Calculated properties

revTPSS run on SrMg2Ir2 [#139] (remark: doubtful: it includes the strain energy of another functional's geometry) finished: formation energy = -0.09 eV per atom
PET-OMAD-S (machine-learned potential) run on Mg4Zr4Cu3AgIn4 [#215] finished: formation energy = -0.14 eV per atom
HSE06 run on Au2SnSb2 [#166] (remark: doubtful: it includes the strain energy of another functional's geometry) finished: formation energy = -0.01 eV per atom
PBEsol run on IrRuRh3Pt2 [Cm] finished: formation energy = -0.01 eV per atom
optB88-vdW run on V4Rh4Co [#139] (remark: doubtful: it includes the strain energy of another functional's geometry) finished: formation energy = -0.29 eV per atom
SevenNet-l3i5 (machine-learned potential) run on CsMnBr3 [#194] (remark: not the ground state) finished: formation energy = -1.35 eV per atom
r2SCAN run on W2MoVO8 [#65] finished: formation energy = -2.24 eV per atom
r2SCAN+rVV10 run on NiPdSi [#189] finished: formation energy = -0.49 eV per atom
rVV10 run on Fe2Ga2S5 [#194] (remark: not the ground state) finished: formation energy = -0.54 eV per atom
r2SCAN run on Co4Ni3 [P63/m] finished: formation energy = -0.01 eV per atom
SCAN+rVV10 run on Hf2MoPtSi2 [#26] (remark: doubtful: it includes the strain energy of another functional's geometry) finished: formation energy = -0.90 eV per atom
LDA run on Na2PtS2 [#71] (remark: doubtful: it includes the strain energy of another functional's geometry) finished: formation energy = -0.93 eV per atom
SOGGA11 run on Mg2Cd2S3Se [#47] finished: formation energy = -0.95 eV per atom
PBEsol run on Ti3Pd3Ge2Si [#189] finished: formation energy = -0.81 eV per atom
WC run on Ta4NbV2 [P21/m] (remark: doubtful: it includes the strain energy of another functional's geometry) finished: formation energy = 0.03 eV per atom
HSE06 run on CdZnSiGeAs4 [#82] finished: formation energy = -0.22 eV per atom
MACE-MPA-0 (machine-learned potential) run on CdZnSe2 [#160] finished: formation energy = -0.66 eV per atom
PET-MAD-S 1.6 (machine-learned potential) run on ThNCl [#129] finished: formation energy = -2.48 eV per atom
rVV10 run on HfPt2Se3Te3 [#8], freestanding sheet, 1 layer thick finished: formation energy = -0.45 eV per atom
r2SCAN run on ScHfAu4 [C2/m] finished: formation energy = -0.77 eV per atom
HSE06 run on Sc3Ru2Al [P4/mmm] (remark: doubtful: it includes the strain energy of another functional's geometry) finished: formation energy = -0.74 eV per atom
HSE06 run on Ti2Cu3Al [P63/mmc] (remark: doubtful: it includes the strain energy of another functional's geometry) finished: formation energy = -0.24 eV per atom
MACE-MPA-0 (machine-learned potential) run on Hf3ZrO8 [#6] finished: formation energy = -3.56 eV per atom
PBEsol run on V5Mn6Si [Cmmm] finished: formation energy = -0.41 eV per atom